{"formula": "cesium indium sulfide Cs4In2S5", "sg": "P-1, No. 2", "xc": "HSE06 hybrid DFT", "ε_∞": 3.73, "optical index n": 1.93, "birefringence": 0.120, "optical reflectivity at photon energies below E_g": 0.101, "electronic polarizability volume [Å³ per formula unit]": 42.9}
{"formula": "rubidium dihydrogen phosphate", "sg": "I-42d, No. 122", "experiment": "refractive index = 1.4791 (at 589 nm, along c)", "xc": "HSE06 hybrid DFT", "ε_∞": 2.25, "optical index n": 1.50, "birefringence": 0.039, "optical reflectivity at photon energies below E_g": 0.040, "electronic polarizability volume [Å³ per formula unit]": 7.30}
{"formula": "CsNdP4O12", "sg": "P21", "xc": "HSE06 hybrid DFT", "ε_∞": 2.38, "optical index n": 1.54, "birefringence": 0.006, "optical reflectivity at photon energies below E_g": 0.046, "electronic polarizability volume [Å³ per formula unit]": 21.7}
{"formula": "Ba5SrTe6", "sg": "C2/m", "xc": "HSE06 hybrid DFT", "ε_∞": 5.29, "optical index n": 2.30, "birefringence": 0.001, "optical reflectivity at photon energies below E_g": 0.155, "electronic polarizability volume [Å³ per formula unit]": 71.1}